Calculated properties

r2SCAN+rVV10 predicts that an adsorbed Ag monomer at a type-B step (triangular microfacet) on Al(111) has a minimum Al distance at the step's foot of 2.58 Å and an unsigned Hirshfeld atomic spin moment at the foot of the step of 0.00 Bohr magnetons.